DFT results

At the DFT-r2SCAN level, the substitutional Mo-P pair (both on Cu sites) in Cu in No. 225 (108-atom host supercell) (remark: not checked against measurements; only an order of magnitude, with no vibrational entropy) shows a common logarithm of the equilibrium pair formation constant at 100 °C (pairs over the product of unbound solutes, each normalised per host atom, at infinite dilution) of 7.0 and a common logarithm of the equilibrium pair formation constant at 400 °C (pairs over the product of unbound solutes, each normalised per host atom, at infinite dilution) of 4.4.